Simulation summary

Task: estimate the r²SCAN result for the (111) surface of silicon [Fd-3m, #227] (28.3 Å thick slab, cleaved between atomic layers 2.36 Å apart, reconstructed in a 3.85 × 6.66 Å surface cell, Si atom 1.30 Å below the topmost atom).
Answer: net Bader charge 0.08 e and shortest Si-Si interatomic distance 2.368 Å